First-principles data

| Formula | Space group | Functional | Calculated band-gap energy [eV] |
|---|---|---|---|
| TiSn4Ge3O12 | R-3 | DFT-r2SCAN | 2.05 |
| NaNbN2 | P21/c | DFT-HSE06 | 2.52 |
| Mg2SnP2Te | I-4m2 | DFT-HSE06 | 1.51 |
| Sr4PbO5 | I4 | HSEsol | 3.54 |
| Hg5Cd5Te2S8 | P21 | DFT-r2SCAN | 0.46 |
| BAs3O6 | P-1 | HSEsol | 5.31 |
| NaGdBr4 | P2/c | DFT-HSE06 | 5.11 |
| Cs2Ag3Cu3Ge8Si6S24 | P2 | DFT-HSE06 | 3.06 |